1. ZrO2 (Pca21), interstitial Ar: r²SCAN (remark: this charge state isn't settled) Bader charge on Ar for defect charge state q = -2 -0.05 e
2. Cu2O (Pn-3m), interstitial Ar: r²SCAN Bader charge on Ar for defect charge state q = 0 -0.06 e
3. α-Al2O3 (R-3c, rhombohedral), Ar_i: r²SCAN (remark: the guest may have taken a host atom's site; may be far off, from a poor partition) Bader charge on Ar for defect charge state q = +2 -0.11 e
4. wurtzite ZnO, Ar_i: r²SCAN Bader charge on Ar for defect charge state q = 0 -0.04 e
5. monoclinic HfO2 (P21/c, monoclinic), Ar_i: r²SCAN Bader charge on Ar for defect charge state q = +2 -0.04 e, Bader charge on Ar for defect charge state q = 0 -0.06 e, Bader charge on Ar for defect charge state q = -1 -0.11 e
6. β-Ga2O3, Ar_i: r²SCAN Bader charge on Ar for defect charge state q = 0 -0.06 e